HgAuS [C2/m, #12]
functional: LDA
calculated band gap: 0.77 eV

Cd2Zn2S3Te [R3m], I substituting for Te, 1 in 4
functional: r2SCAN
substitution energy: 0.62 eV

TlScGeCl6(11-20) slab [P312, #149], t_film = 10.0 Å
functional: HSEsol
calculated min. direct gap: 4.352 eV

NbTiHfN3(11-20) slab [P3m1, #156], t_film = 9.3 Å
functional: HSE06
vacuum work function: 2.87 eV

Au3Na2KC6 [C2/m, #12]
functional: PBEsol
mean separation ⟨d⟩ between sodium and its 8 closest neighbors: 2.806 angstrom
mean separation ⟨d⟩ between potassium and its 8 closest neighbors: 2.916 angstrom

In3Pd2Sc3(10-10) slab [P-62m, #189], t_film = 12.8 Å
functional: PBEsol
N(E) within ~0.2 eV of EF: 0.788 states/eV per atom

ULi2N2 [P-3m1, #164]
functional: HSE06
N(E) within ~0.4 eV of EF: 0.007 states/eV per atom
largest local magnetic moment (spin contribution): 1.613 Bohr magnetons

Cd5MgTe6 [P2, #3], indium on the cadmium site (site 3 of 3), substituted fraction x = 1/10
functional: PBEsol
remark: doubtful
total magnetic moment per cell: 0.219 Bohr magnetons
largest local magnetic moment (spin contribution): 0.049 Bohr magnetons

Cd4Mg2Se2S3Te [Cm, #8]
functional: HSE06
mean separation ⟨d⟩ between selenium and its 4 closest neighbors: 2.645 angstrom
mean separation ⟨d⟩ between sulfur and its 4 closest neighbors: 2.540 angstrom

SnCdS2 [P4/mmm, #123], neutral cadmium interstitial, supercell of 32 atoms
functional: PBEsol
N(E) within ~0.4 eV of EF: 0.196 states/eV per atom

AgBaSbSe3(010) slab [P21/m, #11], t_film = 8.5 Å
functional: HSE06
calculated band gap: 1.76 eV

Cr3KS5 [C2/m, #12], neutral missing chromium atom (site 4 of 4), 36-atom supercell, referenced to the pure elements
functional: PBEsol
remark: not the ground state
ΔEf: 2.46 eV

GaIn5As3Sb3 [Cm, #8], neutral antisite arsenic on the indium sublattice (site 2 of 5), 36-atom supercell, referenced to the pure elements
functional: PET-MAD-S 1.6 (machine-learned potential)
ΔEf: 1.41 eV

Rh6ZrSc [P4/mmm, #123]
functional: SG4
N(E) within ~0.4 eV of EF: 0.977 states/eV per atom

Cu2Pd5Hf [I4/mmm, #139]
functional: PBEsol
compression modulus: 193 GPa

strontium metatantalate (SrTa2O6) [P-31m, #162], (11-20)-oriented surface, t_film = 10.6 Å
functional: HISS
conduction band minimum below the vacuum level: 2.71 eV